Calculated properties

Calculations on a sheet of RuPd4AlI2 (+2% biaxial strain in its plane) with PBE yield a work function of 4.80 eV. With PBE+D3(BJ), we obtain for trigonal W2Ta2Se7Te [P3m1] a formation energy of -0.61 eV per atom. Calculations on cubic Sr2MnMoO6 [Fm-3m] (at 4.5 GPa) with PBE (remark: doubtful) yield a lattice constant a of 7.757 Å, a density of 6.006 g/cm³, a mean distance to the nearest neighbour of 2.086 Å and a mean distance from the Mn site to its 6 nearest neighbours of 1.917 Å. Experimentally, Sr2MnMoO6 ((NH4)3FeF6 type, Fm-3m) at ambient pressure has a density of 5.516 g/cm³ (X-ray density). Experimentally, Sr2MnMoO6 (rock-salt-ordered double perovskite, Fm-3m) at ambient pressure has a = 8.006 Å. With HSE06@PBE, we obtain for AlBN2 [Pmm2] a calculated band gap of 4.36 eV. With PBEsol, we obtain for trigonal ordered ZnS0.5Te0.5 [P3m1] a calculated smallest direct gap of 0.228 eV. With RPBE, we obtain for CdZnSSe [P3m1] (+3.38% shear strain between [0001] and [11-20]) an energy relative to the unstrained cell of 1.613 meV/atom and a shear stress of 0.600 GPa. With LDA, we obtain for Al4TeSe2S [P3m1] a formation energy of -0.62 eV per atom. With PET-OMat-S (machine-learned potential), we obtain for orthorhombic ordered NiGe0.5Si0.5 [Pmn21] a formation energy of -0.38 eV per atom. With r2SCAN, we obtain for tetragonal Cs2KMnF6 [I4/mmm] a magnetic moment of 0.40 μB per atom. With rVV10, we obtain for trigonal Ge2Sc2Te5 [P-3m1] a lattice constant a of 4.235 Å, a lattice constant c of 17.25 Å, a density of 5.413 g/cm³ and a mean distance to the nearest neighbour of 2.957 Å. With SevenNet-l3i5 (machine-learned potential), we obtain for trigonal Ta5CrN6 [P-31m] a lowest optical phonon at the zone centre (negative if imaginary) of -249.7 cm⁻¹. Calculations on orthorhombic Ru5PdGe2Si [Amm2] with r2SCAN (remark: doubtful: it includes the strain energy of another functional's geometry) yield a formation energy of -0.14 eV per atom.